## zinc-blende SiGe [F4̄3m], interstitial Co atom (Coᵢ), alloy with ordered site occupancies, energetically preferred defect structure taken separately for each charge
DFT-HSE06 results
remark: not checked against measurements
trace of the relaxation volume tensor for q = +1, E_F at the VBM: 5.8 Å^3
charge-state +1 relaxation volume, Fermi level pinned to the conduction band edge: 3.0 Å^3
sensitivity of the defect formation energy to biaxial tensile strain in the (001) plane, charge state +1, electron chemical potential at the VBM: -40 meV/%
linear coefficient of E_f(ε) for uniaxial stress in the [110] direction, ε > 0 in tension, charge state +1, ε_F at the VBM: -19 meV/%

## orthorhombic HfO₂ [Pca2₁], O–O defect pair (Oᵢ–Oᵢ), most stable configuration of each charge state
DFT-r2SCAN results
remark: not checked against measurements
trace of the relaxation volume tensor for q = -2, E_F at the VBM: 14.4 Å^3
charge-state -2 relaxation volume, Fermi level pinned to the conduction band edge: 10.8 Å^3
sensitivity of the defect formation energy to biaxial tensile strain in the (001) plane, charge state -2, electron chemical potential at the VBM: -64 meV/%
linear coefficient of E_f(ε) for uniaxial stress in the [100] direction, ε > 0 in tension, charge state -2, ε_F at the VBM: 21 meV/%